Calculated properties

Crystal & Space group & Case & Functional & Remark & Result \\
\hline
Pt$_{3}$Rh$_{2}$(110) & #139 & 7.7 Å slab & r²SCAN+SOC & doubtful: it includes the strain energy of another functional's geometry & surface energy 2.3 J/m² \\
Se$_{2}$V & #187 & two-dimensional structure, 4 monolayers & r²SCAN+D3(BJ) & - & largest spin moment on one atom 1.109 μB \\
Y6PAs5 & C2/m & Zr substituting for Y (site 1 of 2), 1 in 18 & PBEsol & doubtful & density of states within about 0.4 eV of the Fermi level 0.149 states/eV per atom \\
NbNiTe$_{5}$ & #11 & point defect Co$_{\mathrm{Ni}}$, on 1 of 4 sublattice sites & SevenNet-0 (machine-learned potential) & doubtful: it includes the strain energy of another functional's geometry & substitution energy 0.0 eV \\
ordered Hg$_{0.5}$Zn$_{0.5}$S & #31 & - & PET-MAD-S 1.6 (machine-learned potential) & - & lowest optical phonon at the zone centre (negative if imaginary) 25.24 cm⁻¹ \\
ordered NbAs$_{0.5}$P$_{0.5}$ & #7 & neutral point defect V$_{\mathrm{Nb}}$ (next to 4 As and 2 P), 32-atom simulation cell & PBEsol & - & mean outward shift of the defect site's first shell of neighbours -0.065 Å; largest shift of a host atom 0.122 Å \\
P$_{4}$V(001) & #15 & 10.8 Å slab & r2SCAN & - & work function 5.1 eV \\
BFeIr & - & film with its surfaces parallel to the (100) planes, ~8 Å thick, indexed on the ordered crystal's axes, outermost Fe replaced by Ru & PBEsol & - & density of states within about 0.2 eV of the Fermi level 0.700 states/eV per atom; spin polarisation near the Fermi level -16.67 %; largest spin moment on one atom 2.444 μB \\
F$_{3}$KMn & - & film with its surfaces parallel to the (100) planes, approximately 9 Å thick, with Cl on the outermost F sites & r2SCAN & - & electron affinity 3.3 eV \\
Ca2CuO3 & Immm & In substituting for Cu, 1 in 5 & PBEsol & - & density of states within about 0.4 eV of the Fermi level 0.167 states/eV per atom \\
Al$_{3}$Ga$_{2}$In$_{2}$N$_{7}$ & #160 & - & MACE-MPA-0 (machine-learned potential) & - & formation energy -0.7 eV per atom \\
Zr2CrTi3 & P63/mmc & - & PBEsol & - & formation energy 0.1 eV per atom \\
Cu$_{3}$SbSe$_{2}$Te$_{2}$ & #5 & - & PBEsol & - & density of states within about 0.4 eV of the Fermi level 0.401 states/eV per atom; energy of mixing from Cu3SbSe4 and Cu3SbTe4 in the I-42m structure 6.024 meV/atom \\
AgCu$_{3}$Hf$_{4}$Mg$_{4}$Zn$_{4}$ & #215 & - & PBEsol & doubtful & density of states within about 0.4 eV of the Fermi level 0.371 states/eV per atom \\
Cu$_{2}$GeSe$_{3}$ & #157 & point defect Bi$_{\mathrm{Ge}}$, on 1 of 6 sublattice sites & HSE06 & - & density of states within about 0.4 eV of the Fermi level 0.180 states/eV per atom \\
BCCuY(100) & #129 & 5.3 Å slab & r2SCAN & - & theoretical band gap 0.0 eV \\